Simulation summary

With vdW-DF, we obtain for HgAl<sub>2</sub> intermetallic (Fm-3m) a ΔE<sub>f</sub> of 0.01 eV per atom.

Calculations on FeB-type lanthanum monosilicide (Pnma) with OFR2 (remark: doubtful: the cell isn't fully relaxed) yield a ΔE<sub>f</sub> of -0.79 eV per atom. In the lab, LaSi (Pnma) shows a formation enthalpy of -0.65 eV/atom (298 K).